| crystal | system | method | remark | result |
|---|---|---|---|---|
| distorted bare cubic TaN(100) surface | reaction MoCl5 → MoCl4* + Cl* at a full inhibitor layer of butylphosphonic acid (bound by BuPO3H2 → PC4H10O3* + ½ H2; 5.2 per nm²), less one molecule per cell,, 1.54 nm² cell, gas at 10 Pa | transition-state theory on optB88-vdW//r2SCAN+rVV10 | not checked against measurements; each molecule is taken to wait as the bound ion; from a constrained structure, not a true saddle; its electronic state is in doubt; the adsorbed precursor is ionized, so this holds only at about one per cell; the ideal slab's distortion is peculiar to this cell; the reference layer relaxed to a lower form; the top may be a constrained point on the way into the layer; with estimated vibrations | log10 of the forward turnover frequency in s⁻¹ at 400 °C, neglecting the reverse reaction 0.9 |
| bare CoSi2(111), ending in a Si-Co-Si trilayer | reaction MoCl5 → MoCl4* + Cl* at a full inhibitor layer of (dimethylamino)trimethylsilane (bound by SiMe3(NMe2) → SiC5H14N* + H*; 2.7 per nm²), less one molecule per cell,, 1.10 nm² cell, gas at 10 Pa | transition-state theory on optB88-vdW//r2SCAN+rVV10 | not checked against measurements; from a constrained structure, not a true saddle; the adsorbed precursor is ionized, so this holds only at about one per cell; with estimated vibrations | log10 of the forward turnover frequency in s⁻¹ at 400 °C, neglecting the reverse reaction 4.1 |
| clean TiN (100) facet | reaction Ru(chd)(CO)3 → Ru(chd)(CO)2* + CO* (Ru(chd)(CO)3 = tricarbonyl(1,3-cyclohexadiene)ruthenium) at a full inhibitor layer of aniline (bound by aniline → C6H6N* + ½ H2; 4.5 per nm²), less one molecule per cell,, 1.78 nm² cell, gas at 10 Pa | transition-state theory on r2SCAN+rVV10 | not checked against measurements; a higher saddle may lie on the way; no saddle was found; the products lie above the transition state; with estimated vibrations | log10 of the forward turnover frequency in s⁻¹ at 250 °C, neglecting the reverse reaction -2.7 |
| bare (111) face of copper | reaction C12H28NSi* → CH2* + C11H26NSi* at a full inhibitor layer of (dimethylamino)dimethyl(octyl)silane (bound by SiMe2(nOct)(NMe2) → SiC12H28N* + ½ H2; 1.3 per nm²), 1.48 nm² cell | transition-state theory on r2SCAN+rVV10 | this method missed its lab check on layers' densities and losses; counts from a higher form of the layer; no saddle was found; with estimated vibrations | log10 of the forward turnover frequency in s⁻¹ at 250 °C, neglecting the reverse reaction -1.0 |
| Si(100)-(2×1), with one H on each dimer atom, carrying the product of Si-H* + MoO2Cl2 → Si-MoO2Cl* + HCl (with one of its O inserted into a bond of the surface) | reaction MoOCl(μ-O)* + H2 → MoHCl(OH)(μ-O)*, 1.18 nm² cell, gas at 10 Pa | transition-state theory on r2SCAN+rVV10 | not checked against measurements; a barrierless path may exist; a spin crossing wasn't calculated; a structure isn't fully relaxed; its electronic state is in doubt; the path was followed in a higher electronic state; the precursor's own reaction is doubtful | log10 of the forward turnover frequency in s⁻¹ at 250 °C, neglecting the reverse reaction -6.3 |
| bare Ru(10-10) | reaction MoCl5 → MoCl4* + Cl* at a full inhibitor layer of aniline (bound by aniline → C6H6N* + ½ H2; 3.3 per nm²), less one molecule per cell,, 0.92 nm² cell, gas at 10 Pa | transition-state theory on optB88-vdW//r2SCAN+rVV10 | not checked against measurements; its electronic state is in doubt; r2SCAN+rVV10's magnetism here may be an artefact; the inhibitors move aside, over an unknown barrier; with estimated vibrations | log10 of the forward turnover frequency in s⁻¹ at 400 °C, neglecting the reverse reaction 4.1 |
| amorphous SiO₂ with 4.1 OH per nm² after the reaction O-H* + Ru(EtCp)(NC4H4) → O-Ru(EtCp)* + pyrrole | reaction Ru(EtCp)* + H2 → RuH(EtCp)* + H* (with that H on an atom that held the fragment), 1.45 nm² cell, gas at 10 Pa | transition-state theory on HSE06-D3(BJ)//r2SCAN+rVV10 | not checked against measurements; no saddle was found; one patch of a glass that a learned potential made; the precursor's own reaction is doubtful; the slab has a lower form | log10 of the forward turnover frequency in s⁻¹ at 250 °C, neglecting the reverse reaction -2.2 |
| disordered RuO2 layer on Ru(0001), with 3.8 OH per nm² (a model of ruthenium's native oxide) | reaction Hf(MeCp)2Me2 → Hf(MeCp)2Me* + Me* (Hf(MeCp)2Me2 = dimethylbis(methylcyclopentadienyl)hafnium), 1.57 nm² cell, gas at 10 Pa | transition-state theory on r2SCAN+rVV10 | this method missed its lab check on sticking probabilities; no saddle was found; one patch of a glass that a learned potential made | log10 of the forward turnover frequency in s⁻¹ at 250 °C, neglecting the reverse reaction 4.1 |
| w-CoO(0001) with a bridging OH density of 5.7 × 10¹⁴ cm⁻² (Co native oxide model) | reaction MoCl5 → MoCl4* + Cl* at a full inhibitor layer of 3-hexyne (bound by hexyne + H* → C6H11*; 2.8 per nm²), less one molecule per cell,, 1.40 nm² cell, gas at 10 Pa | transition-state theory on HSE06-D3(BJ)//r2SCAN+rVV10 | not checked against measurements; with estimated vibrations | log10 of the forward turnover frequency in s⁻¹ at 400 °C, neglecting the reverse reaction 4.1 |
| amorphous MoO3 with 4.1 OH per nm² (a model of molybdenum's native oxide), carrying the product of Ru(dmbd)(CO)3 → Ru(dmbd)(CO)2* + CO | reaction Ru(dmbd)(CO)2* + H2 → RuH(dmbd)(CO)2* + H* (with that H on an atom that held the fragment), 1.46 nm² cell, gas at 10 Pa | transition-state theory on rev-vdW-DF2//r2SCAN+rVV10 | not checked against measurements; a structure isn't fully relaxed; from a constrained structure, not a true saddle; its electronic state is in doubt; one patch of a glass that a learned potential made; the adsorbed and transition states count from slightly different forms of the surface; the precursor's own reaction is doubtful; the reference surface relaxed to a lower form; with estimated vibrations | log10 of the forward turnover frequency in s⁻¹ at 250 °C, neglecting the reverse reaction -4.5 |
| (2×1)-O/Mo(110) with 1/2 ML of O at 3-fold sites | reaction MoCl5 → MoCl4* + Cl* at a full inhibitor layer of aniline (bound by aniline → C6H6N* + ½ H2; 3.9 per nm²), less one molecule per cell,, 1.82 nm² cell, gas at 10 Pa | transition-state theory on r2SCAN+rVV10 | not checked against measurements; the adsorbed precursor is ionized, so this holds only at about one per cell; with estimated vibrations | log10 of the forward turnover frequency in s⁻¹ at 400 °C, neglecting the reverse reaction 4.1 |
| bare (110) face of tungsten | reaction HfCl4 → HfCl3* + Cl* at a full inhibitor layer of benzoic acid (bound by PhCOOH → C7H5O2* + ½ H2; 2.0 per nm²), 1.48 nm² cell, gas at 10 Pa | transition-state theory on optB88-vdW//r2SCAN+rVV10 | not checked against measurements; from a constrained structure, not a true saddle; no saddle was found; the inhibitors move aside, over an unknown barrier; with estimated vibrations | log10 of the forward turnover frequency in s⁻¹ at 250 °C, neglecting the reverse reaction 4.1 |
| OH-terminated amorphous HfO₂ (6.7 OH nm⁻²) | reaction Hf(NO3)4 → Hf(NO3)3* + NO3* at a full inhibitor layer of acetic acid (bound by AcOH + OH* → C2H3O2* + H2O; 6.7 per nm²), 1.19 nm² cell, gas at 10 Pa | transition-state theory on ωB97M-V//r2SCAN+rVV10 | not checked against measurements; a higher saddle may lie on the way; a surface atom is drawn up, over an unknown barrier; no saddle was found; one patch of a glass that a learned potential made; the products lie above the transition state; with estimated vibrations | log10 of the forward turnover frequency in s⁻¹ at 250 °C, neglecting the reverse reaction -8.6 |